First-principles data

Calculations on Ga1 N2 Ni4 Zn1 in P-6m2 with PET-OMat-S (machine-learned potential) yield a lowest optical phonon at the zone centre (negative if imaginary) of 69.50 cm⁻¹.